First-principles data

Crystal  Space group  Case  Method  Result
ZrTi5O3  P31m  -  LDA  DOS within ~0.2 eV of EF 0.372 states/eV per atom
Ba2Cd6BiSb  Amm2  using the Ba2In6BiSb cell parameters  rMS-RPBEl  DOS within ~0.2 eV of EF 0.253 states/eV per atom
Zr2Si2TeSe  P4mm  ε_biax = +2% in the (110) plane  r2SCAN  DOS within ~0.2 eV of EF 0.161 states/eV per atom; strain energy per atom 6.996 meV/atom; average in-plane normal stress (+ tensile, − compressive) 2.483 GPa
AuAgIn2  Pm  -  LDA  DOS within ~0.2 eV of EF 0.280 states/eV per atom; mean magnitude of the group velocity on the Fermi surface 11.15 10⁵ m/s
Zr2MoAg  P4/mmm  -  HSE06  DOS within ~0.2 eV of EF 0.671 states/eV per atom; mean magnitude of the group velocity on the Fermi surface 4.516 10⁵ m/s
IrCuAl2  Cmme  -  BEEF-vdW  DOS within ~0.2 eV of EF 0.083 states/eV per atom
ZrNbC  P-62m  -  HSE12+SOC  DOS within ~0.2 eV of EF 0.511 states/eV per atom
HfVSi2C4  P3m1  -  r2SCAN  DOS within ~0.2 eV of EF 0.262 states/eV per atom
Mg3Sc2  R-3m  -  LDA  DOS within ~0.2 eV of EF 1.107 states/eV per atom
TiAl3-type TaPt3  -  using the VPt3 cell parameters  AM05  DOS within ~0.2 eV of EF 0.372 states/eV per atom; mean magnitude of the group velocity on the Fermi surface 5.551 10⁵ m/s
Zr2TaSiC4  P3m1  ε_biax = +3% in the (11-20) plane  HSE06  DOS within ~0.2 eV of EF 0.349 states/eV per atom; strain energy per atom 23.96 meV/atom; average in-plane normal stress (+ tensile, − compressive) 9.080 GPa
Ni4MgSb  C2/m  using the Ni4ZnSb cell parameters  optB86b-vdW  DOS within ~0.2 eV of EF 0.646 states/eV per atom
Ba2Cu3S5  Cmmm  -  HSE06  DOS within ~0.2 eV of EF 0.234 states/eV per atom
Hf2TiC2  R-3m  -  HSE06  DOS within ~0.2 eV of EF 0.368 states/eV per atom
Pd5AlGe  P4/mmm  using the Pd5SnGe cell parameters  SCAN  DOS within ~0.2 eV of EF 0.336 states/eV per atom
Ni5PTe2  I4/mmm  using the Ni5AsTe2 cell parameters  vdW-DF-cx  DOS within ~0.2 eV of EF 0.704 states/eV per atom
KAu2SbSe4  I-42m  using the KAg2SbSe4 cell parameters  BEEF-vdW  DOS within ~0.2 eV of EF 0.274 states/eV per atom
CdVPd2  P4/mmm  -  PBEsol  DOS within ~0.2 eV of EF 0.722 states/eV per atom; mean magnitude of the group velocity on the Fermi surface 4.072 10⁵ m/s; G_VRH 70.33 GPa; VRH Young's modulus 185.4 GPa; elastic constant C11 296.4 GPa; elastic constant C12 80.66 GPa
HfTiSe2Te2  P2/m  +2% uniaxial strain along [010], other dimensions held  r²SCAN+D3(BJ)  DOS within ~0.2 eV of EF 0.202 states/eV per atom; strain energy per atom 2.255 meV/atom; uniaxial tensile stress (negative in compression) 1.593 GPa
Nb3Ru  Fm-3m  under 10 GPa  r2SCAN  DOS within ~0.2 eV of EF 0.521 states/eV per atom; mean magnitude of the group velocity on the Fermi surface 5.779 10⁵ m/s
Au2In2BiSb  P-4m2  ε_biax = +1% in the (001) plane  PBEsol  DOS within ~0.2 eV of EF 0.359 states/eV per atom; strain energy per atom 1.574 meV/atom; average in-plane normal stress (+ tensile, − compressive) 1.005 GPa
LaAuIn2Si  Imm2  -  HISS  DOS within ~0.2 eV of EF 0.228 states/eV per atom
MoPtAl2  P4/mmm  ε_biax = -1% in the (001) plane  PBEsol  DOS within ~0.2 eV of EF 0.695 states/eV per atom; mean magnitude of the group velocity on the Fermi surface 3.434 10⁵ m/s; strain energy per atom 1.081 meV/atom; average in-plane normal stress (+ tensile, − compressive) -1.049 GPa
LaCaAuAg  F-43m  -  r²SCAN+SOC  DOS within ~0.2 eV of EF 0.691 states/eV per atom; mean magnitude of the group velocity on the Fermi surface 4.429 10⁵ m/s
TaW2MoAs4  Pmm2  -  optB88-vdW  DOS within ~0.2 eV of EF 0.560 states/eV per atom
MoP  P-6m2  +1.5% biaxial strain in the (0001) plane  r2SCAN  DOS within ~0.2 eV of EF 0.418 states/eV per atom; mean magnitude of the group velocity on the Fermi surface 5.857 10⁵ m/s; direction-averaged Drude plasma frequency 5.327 eV; intraband plasma energy for polarisation parallel to the basal plane 5.077 eV; c-axis Drude plasma frequency 5.793 eV; mean ρ0 × λ over crystal directions 11.49 10⁻¹⁶ Ω m²
Ag4CuAl5  P-6m2  -  PBEsol  DOS within ~0.2 eV of EF 0.237 states/eV per atom; G_VRH 38.67 GPa; VRH Young's modulus 103.8 GPa; elastic constant C11 149.8 GPa; elastic constant C12 90.31 GPa; elastic constant C13 76.64 GPa
alpha-Ta2C  -  ε_biax = +1.6% in the (11-20) plane  r²SCAN+SOC  DOS within ~0.2 eV of EF 0.184 states/eV per atom; strain energy per atom 11.73 meV/atom; average in-plane normal stress (+ tensile, − compressive) 8.422 GPa
YIr  P63/mmc  -  optB88-vdW  DOS within ~0.2 eV of EF 0.930 states/eV per atom; mean magnitude of the group velocity on the Fermi surface 3.305 10⁵ m/s
Co5Pd  P-3m1  -  WC  DOS within ~0.2 eV of EF 1.127 states/eV per atom; near-EF spin polarization -71.10 %; maximum local spin moment 1.775 Bohr magnetons
Ba2LaZrO6  C2/m  -1.6% [010] uniaxial strain  TPSS  DOS within ~0.2 eV of EF 1.049 states/eV per atom
ZrTaMo2  Fm-3m  using the ZrTaNb2 cell parameters  r2SCAN  DOS within ~0.2 eV of EF 1.317 states/eV per atom; mean magnitude of the group velocity on the Fermi surface 4.803 10⁵ m/s